Computed values

gas-phase reaction Al(N(CH3)2)2I → Al(N(CH3)2)2 + I
functional: a collision-limit estimate on CCSD(T)//PBE0-D3(BJ) with Lindemann falloff
remark: not checked against measurements
log k upper limit (base 10, k in s⁻¹) at 300 °C and 100 Pa N2: -16.1

gas-phase reaction Co(Me-amd)2 → Co(CH3NC(CH3)N)(Me-amd) + CH3, Me-amd: N,N'-dimethylacetamidinate
functional: a collision-limit estimate on r2SCAN-D4//PBE0-D3(BJ) with Lindemann falloff
remark: not checked against measurements; a ground state's spin is unsure
log k upper limit (base 10, k in s⁻¹) at 300 °C and 100 Pa N2: -4.3